First-principles data

amorphous InGaZnO4 with 6.9 × 10¹⁴ OH groups/cm², reaction O-SiMe2(NMe2)* + H2O → O-SiMe2(OH)* + HNMe2 (co-reactant's ligand exchange; following O-H* + SiMe2(NMe2)2 → O-SiMe2(NMe2)* + HNMe2; the grafted Si is bonded to one O of the surface), periodic cell with a 1.16 nm² cross section by HSE06-D3(BJ)//r2SCAN+rVV10 (remark: r2SCAN+rVV10 missed its lab check on barriers; a higher saddle may lie on the way; one patch of a glass that a learned potential made) -> forward barrier relative to an intermediate 1.04 eV, transition state energy ETS referenced to the non-interacting reactants 0.35 eV, reverse activation barrier from an intermediate 0.17 eV
α-cristobalite SiO2(101) at a hydroxyl coverage of 4.9 nm⁻² (one OH per silanol Si), reaction Si-O-H* + SiH(NMe2)3 → Si-O-SiH(NMe2)2* + HNMe2 (next cycle's ligand exchange; following O-H* + SiCl4 → O-SiCl3* + HCl and then O-SiCl3* + H2O → O-SiCl2(OH)* + HCl and then O-SiCl2(OH)* + H2O → O-SiCl(OH)2* + HCl and then O-SiCl(OH)2* + H2O → O-Si(OH)3* + HCl; the grafted Si is bonded to one O of the surface), periodic cell with a 1.63 nm² cross section by HSE06-D3(BJ)//r2SCAN+rVV10 (remark: r2SCAN+rVV10 missed its lab check on barriers) -> activation energy from the adsorbed state 0.75 eV, transition state energy ETS referenced to the non-interacting reactants -0.41 eV, activation barrier for the reverse reaction, starting from the adsorbed products 0.89 eV, effective activation barrier E_eff (maximum height of any state above any preceding state, desorption included) 0.75 eV